Computed values

compound & space group & method & remark & top optical phonon [cm⁻¹] \\
\hline
Pb$_{3}$Si & R3m, rhombohedral & DFT (PBE) & without LO-TO splitting & 250 \\